DFT results

* InGa5AlSb7 (space group Cm), neutral Ga vacancy (site 3 of 5), 42-atom cell: HSE06 (remark: doubtful) total spin magnetic moment of the cell 0.000 μB, maximum spin magnetic moment on a single atom 0.001 μB
* RhAg2Zn3 (space group P4/mmm): r²SCAN+SOC DOS within ~0.4 eV of EF 0.247 states/eV per atom
* CsPbI3 (110) (space group Cmcm), 9.0 Å film: PET-OMat-S (machine-learned potential) γ_surf 0.10 J/m²
* La2ZrTiO7 (space group Imma), neutral antisite La on the Zr sublattice, 44-atom cell: r2SCAN average outward movement of the atoms coordinating the defect site 0.227 Å, maximum host-atom displacement Δr_max 0.274 Å
* 1T-SnSe2, substitutional Hf impurity at the Sn site, 16.7% Hf: HISS theoretical widest DOS gap near the Fermi level EF 1.345 eV, theoretical HOMO-LUMO energy gap ΔEHL 1.345 eV; vs expt.: undoped SnSe2 (P-3m1): band gap 1.05 eV (approximate value)
* Rb2PdI6 (space group I4/m): PBEsol (remark: doubtful: it relaxed to a cell whose proportions differ from the given one's by over 8%; without LO-TO splitting) top zone-centre optical mode 204 cm⁻¹
* Co3IrAl2Ga2 (space group Pmmm): LDA net magnetic moment μ 0.00 μB/atom
* Pb2CdSeTe2 (space group Imm2): LDA DOS within ~0.2 eV of EF 0.146 states/eV per atom
* TaV2N (space group C2/m), (010) surface, 8.7 Å film: LDA DOS within ~0.2 eV of EF 0.855 states/eV per atom
* BiIn2Sb3Te9 (space group Cm), sheet, 1 layer: r²SCAN+D3(BJ)-ATM (remark: doubtful: it includes the strain energy of another functional's geometry) formation energy per atom -0.18 eV per atom
* SrCuO4 (space group P-1): MACE-MPA-0 (machine-learned potential) (remark: doubtful: it relaxed to a cell whose proportions differ from the given one's by over 8%) lowest zone-centre optic mode frequency (negative when imaginary) 75.30 cm⁻¹
* Pt3Al2 (0001) (space group P63/mmc), 19.4 Å film: r2SCAN mean nearest-neighbour distance 2.541 Å, distance between the top and bottom atomic planes of the slab 17.09 Å, shortest nearest-neighbor distance 2.471 Å
* NiAl2O4 (space group I41/amd), Sb substituting for Al, 1 in 8: HSE06 total spin magnetic moment of the cell 6.102 μB, maximum spin magnetic moment on a single atom 1.430 μB
* Ir2RhS8 (space group P-1): r2SCAN density ρ 6.717 g/cc, mean nearest-neighbour distance 2.215 Å, unit-cell edge length a 5.682 Å, lattice parameter b 5.686 Å, lattice parameter c 5.693 Å, average bond length from Ir to its 6 closest atoms 2.371 Å
* InGaAl4As6 (space group Cm): HSE06 theoretical bandgap energy 2.06 eV
* Fr2KCl3 (space group P-3m1): PBEsol isotropic shear modulus μ (Hill approximation) 6.87 GPa, modulus of elasticity (Hill average) 17.90 GPa, elastic modulus C11 22.69 GPa, elastic modulus C12 9.00 GPa, elastic modulus C13 12.82 GPa, elastic modulus C33 21.56 GPa